wurtz-stannite Li2CdSnS4, (010) slab
functional: HSE06, as a correction to r2SCAN+rVV10
HSE06 E_vac − E_VBM at the most stable surface: 6.71 eV
electron affinity (EA) from the HSE06 hybrid functional: 3.50 eV

orthorhombic Ba2SrO3 (Pnma), (100) slab
functional: HSE06, as a correction to r2SCAN
HSE06 E_vac − E_VBM at the most stable surface: 4.08 eV
electron affinity (EA) from the HSE06 hybrid functional: 0.43 eV

RbLi2Bi3Se3S3 (C2/m), (001) surface
functional: HSE06, as a correction to r2SCAN+rVV10
HSE06 E_vac − E_VBM at the most stable surface: 2.56 eV
electron affinity (EA) from the HSE06 hybrid functional: 0.69 eV

rhombohedral PbHfO3 (R-3), (0001) slab
functional: HSE06, as a correction to r2SCAN
HSE06 E_vac − E_VBM at the most stable surface: 5.62 eV
electron affinity (EA) from the HSE06 hybrid functional: 1.53 eV

monoclinic TlBO3 (C2/c), (010) slab
functional: HSE06, as a correction to r2SCAN+rVV10
remark: about 0.6 eV less on a face of like energy; the crystal distorts in a learned potential
HSE06 E_vac − E_VBM at the most stable surface: 8.05 eV
electron affinity (EA) from the HSE06 hybrid functional: 5.48 eV

tetragonal HgGaBS4 (I-4), (100) slab
functional: HSE06, as a correction to r2SCAN+rVV10
HSE06 E_vac − E_VBM at the most stable surface: 7.22 eV
electron affinity (EA) from the HSE06 hybrid functional: 4.59 eV

hexagonal RbAu (P63/mmc), (10-10) slab
functional: HSE06, as a correction to r2SCAN
HSE06 E_vac − E_VBM at the most stable surface: 5.16 eV
electron affinity (EA) from the HSE06 hybrid functional: 1.94 eV

monoclinic Ac2GaN3 (C2/c), (010) slab
functional: HSE06, as a correction to r2SCAN+rVV10
HSE06 E_vac − E_VBM at the most stable surface: 2.48 eV
electron affinity (EA) from the HSE06 hybrid functional: -0.21 eV

Ba2Sr2O(O2)3 (P4/mmm), (001) surface
functional: HSE06, as a correction to r2SCAN
remark: the crystal distorts in a learned potential
HSE06 E_vac − E_VBM at the most stable surface: 5.25 eV
electron affinity (EA) from the HSE06 hybrid functional: 1.86 eV

monoclinic K4Ba8SbAs3O4 (Pm), (001) slab
functional: HSE06, as a correction to r2SCAN+rVV10
HSE06 E_vac − E_VBM at the most stable surface: 1.97 eV
electron affinity (EA) from the HSE06 hybrid functional: 0.30 eV

tetragonal Ba2MgO2F2 (I4/mmm), (001) slab
functional: HSE06, with the vacuum from r2SCAN
HSE06 E_vac − E_VBM at the most stable surface: 3.84 eV
electron affinity (EA) from the HSE06 hybrid functional: -1.04 eV

InAsS4 (I-4), (001) surface
functional: HSE06, as a correction to r2SCAN+rVV10
HSE06 E_vac − E_VBM at the most stable surface: 7.05 eV
electron affinity (EA) from the HSE06 hybrid functional: 4.10 eV

monoclinic SiTeS (P21/c), (100) slab
functional: HSE06, as a correction to r2SCAN+rVV10
HSE06 E_vac − E_VBM at the most stable surface: 5.89 eV
electron affinity (EA) from the HSE06 hybrid functional: 3.39 eV

K4OS (Pnna), (121) surface
functional: HSE06, as a correction to r2SCAN
HSE06 E_vac − E_VBM at the most stable surface: 2.91 eV
electron affinity (EA) from the HSE06 hybrid functional: 0.55 eV

trigonal LuAlTeS2 (P-3m1), (0001) slab
functional: HSE06, as a correction to r2SCAN+rVV10
remark: about 2.3 eV more on a face of like energy
HSE06 E_vac − E_VBM at the most stable surface: 5.48 eV
electron affinity (EA) from the HSE06 hybrid functional: 2.91 eV

monoclinic Hg2InGa2AlS8 (C2), (10-1) slab
functional: HSE06, as a correction to r2SCAN+rVV10
HSE06 E_vac − E_VBM at the most stable surface: 7.44 eV
electron affinity (EA) from the HSE06 hybrid functional: 4.70 eV

monoclinic HgCdSO3F4 (P21), (001) slab
functional: HSE06, as a correction to r2SCAN+rVV10
HSE06 E_vac − E_VBM at the most stable surface: 9.20 eV
electron affinity (EA) from the HSE06 hybrid functional: 6.50 eV